Computed values

[DFT (PBE)] InGaO3 (P63/mmc): C33 = 252.9 GPa, C44 = 87.47 GPa, ν (Hill average) = 0.310, isotropic aggregate V_P = 6.410 km/s, polycrystalline shear wave velocity = 3.361 km/s, Debye temperature derived from elastic moduli = 488.7 K
[DFT (LDA)] ordered Hg0.5Zn0.5 (P4/mmm): C33 = 156.8 GPa, C44 = 16.27 GPa, ν (Hill average) = 0.450, isotropic aggregate V_P = 2.674 km/s, polycrystalline shear wave velocity = 0.808 km/s, Debye temperature derived from elastic moduli = 104.6 K
[optB88-vdW] AuCl (P42/ncm): C33 = 23.17 GPa, C44 = 8.47 GPa, ν (Hill average) = 0.349
[PBE+D3(BJ)] AsSbSe3 (R3m): C33 = 49.11 GPa, C44 = 31.12 GPa, ν (Hill average) = 0.229
[DFT (PBEsol)] Ta2NbN3 (P-62c): C33 = 687.1 GPa, C44 = 196.7 GPa
[DFT (PBEsol)] In2GaAlO6 (R3): C33 = 275.9 GPa, C44 = 75.33 GPa, ν (Hill average) = 0.314, isotropic aggregate V_P = 6.884 km/s, polycrystalline shear wave velocity = 3.583 km/s, Debye temperature derived from elastic moduli = 538.5 K
[r2SCAN+D3(BJ)] Ca2H2ClBr (P4mm): C33 = 35.37 GPa, C44 = 32.81 GPa
[DFT (PBEsol)] BaBr2 (P-62m), on the lattice of BaCl2: C33 = 74.03 GPa, C44 = 26.58 GPa